{"formula": "BaSn2F10", "sg": "C2/c", "xc": "r²SCAN", "elastic constant C11 [GPa]": 64.3, "elastic constant C12 [GPa]": 15.7, "elastic constant C13 [GPa]": 37.0, "elastic constant C22 [GPa]": 48.9, "elastic constant C23 [GPa]": 26.0, "elastic constant C33 [GPa]": 42.3}
{"formula": "YPSe", "sg": "No. 11", "xc": "r²SCAN", "elastic constant C44 [GPa]": 47.0, "elastic constant C55 [GPa]": 44.8, "elastic constant C66 [GPa]": 86.9, "elastic constant C15 [GPa]": -6.0, "elastic constant C25 [GPa]": -2.3, "elastic constant C35 [GPa]": -4.8}
{"formula": "Y8RhPt5", "sg": "No. 82", "xc": "r²SCAN", "elastic constant C11 [GPa]": 142, "elastic constant C12 [GPa]": 59.9, "elastic constant C13 [GPa]": 60.4, "elastic constant C33 [GPa]": 144, "elastic constant C44 [GPa]": 9.8, "elastic constant C66 [GPa]": 9.0}
{"formula": "C6H16Cl6N4O4Re", "sg": "No. 2", "xc": "r2SCAN+rVV10", "elastic constant C44 [GPa]": 10.3, "elastic constant C55 [GPa]": 10.5, "elastic constant C66 [GPa]": 10.0, "elastic constant C14 [GPa]": -1.4, "elastic constant C15 [GPa]": -8.8, "elastic constant C16 [GPa]": -1.9}